DFT results

## monoclinic C9H8MnO6 in P2_1
r²SCAN+rVV10 results
layer thickness between outermost nuclei: 12.20 Å
layer spacing in the crystal: 9.57 Å
shortest contact between layers: 2.25 Å